* tetragonal Y$_2$AuSi$_2$ (P4/mbm, no. 127): r2SCAN EFG V$_{zz}$ (Au) -2.98 ×10²¹ V/m², asymmetry parameter of the electric field gradient at Au 0.00, magnitude of e²qQ/h at the Au site 39.4 MHz, position of the highest-frequency peak in the gold NQR spectrum 19.7 MHz
* monoclinic NaAu(NO$_3$)$_4$ (P2$_1$/c, no. 14): r2SCAN EFG V$_{zz}$ (Au) 8.11 ×10²¹ V/m², asymmetry parameter of the electric field gradient at Au 0.36
* tetragonal TaNiIrGa (I$\bar{4}$m2, no. 119): r2SCAN EFG V$_{zz}$ (Ir) -4.63 ×10²¹ V/m², asymmetry parameter of the electric field gradient at Ir 0.00, magnitude of e²qQ/h at the Ir site 91.3 MHz, position of the highest-frequency peak in the iridium NQR spectrum 45.7 MHz
* tetragonal Ir$_2$AuBe$_3$ (P4/mmm, no. 123): r2SCAN EFG V$_{zz}$ (Ir) 6.71 ×10²¹ V/m², asymmetry parameter of the electric field gradient at Ir 0.00, magnitude of e²qQ/h at the Ir site 132 MHz, position of the highest-frequency peak in the iridium NQR spectrum 66.2 MHz, EFG V$_{zz}$ (Au) -23.2 ×10²¹ V/m², asymmetry parameter of the electric field gradient at Au 0.00